Simulation summary

Within LAK, the (010) surface of LiBeBO3 (P-1) (11.9 Å film) is found to have an electron affinity (EA) of 1.25 eV.
The (010) face of MgSiSb2 (Pna21) (13.5 Å film) was studied in HSE06@PBE, where its electron affinity (EA) equals 3.92 eV.
The (11-20) surface of InGaSb2 (P3m1) (8.9 Å film) was studied in HSE06 hybrid DFT, where its electron affinity (EA) equals 3.63 eV.
Within DFT (PBEsol), a (001)-oriented film of ZrGeO4 (about 10 Å thick, with S for the outermost O) is found to have an electron affinity (EA) of 4.92 eV.